DFT (r2SCAN) run on P_Al substitution at the Σ5 (210)[001] STGB in Cu3Au-type Al₃Sc, 0.89 solute atoms per nm² finished: minimum P-Al distance = 2.51 Å, minimum P-Sc distance = 2.77 Å, expansion normal to the boundary relative to the clean boundary = -0.05 Å